Simulation summary

HSE06 at r²SCAN's lattice run on 4H-SiC (P63mc), Cl on C's site next to Si on C's site, 4H polytype, charge +2, Cs symmetry finished: mean distance from Si to 4 Si neighbours (for the defect's Si) = 2.143 Å